Calculated properties

In the lab, Al2Se3 (wurtzite, P63mc) shows a band gap of 3.1 eV (298 K). At the HSE06 level, Al2Se3 (aluminum selenide) (No. 44) shows a calculated band gap Eg of 2.51 eV. At the r²SCAN level, a neutral O vacancy defect (site 8 of 10) in tantalum niobium oxide (Ta3NbO10) (No. 1) (28-atom cell, from the pure elements) shows a defect formation enthalpy ΔHf of 6.57 eV. According to HISS+SOC, AuAsO3 (100) (No. 12) (9.7 Å film) has a calculated direct band gap of 1.364 eV. At the LDA level, cesium lead fluoride (Cs2PbF6) (No. 164) (remark: doubtful) shows a calculated largest spacing between adjacent energy levels near the Fermi level of 4.181 eV.